DFT results

| formula | symmetry | method | formation energy [eV per atom] |
|---|---|---|---|
| Sr3CaS2O2 | P4/mmm | HSE06 hybrid DFT | -2.27 |
| AuBS2 | I-42d | SevenNet-0+D3(BJ) (machine-learned potential) | -0.25 |